Formula, Space group, Method, Result
tetragonal Rb₂NiBr₆, "I4/mmm, no. 139", r2SCAN+rVV10, formation energy -1.08 eV/atom
monoclinic V₂O₅ (vanadium(V) oxide), "Cc, no. 9", r2SCAN+rVV10, shear modulus 30.5 GPa; Young's modulus 73.7 GPa